Computed values

| crystal | space group | functional | remark | SiGe–SnGe mixing energy (F-43m endmembers as reference) [meV/atom] |
|---|---|---|---|---|
| SnSi3Ge4 | P-43m | PBE+SOC | doubtful: it includes the strain energy of another functional's geometry | 40.29 |
| Ge2SiSn | #115 | r2SCAN | - | 49.30 |